{"formula": "perovskite BaZrO3 with 1 W for Zr and 1 Ba vacancy in 8 formula units", "case": "lowest arrangement found, stress-free, space group R3m, pseudocubic axes a ≤ b ≤ c", "xc": "PBEsol on r2SCAN+rVV10 geometries", "remark": "not checked against measurements", "mean Born effective charge of W along a [e]": 8.09, "mean Born effective charge of W along b [e]": 8.09, "mean Born effective charge of W along c [e]": 8.09, "mean Born effective charge of O along a [e]": -2.94, "mean Born effective charge of O along b [e]": -2.94, "mean Born effective charge of O along c [e]": -2.94}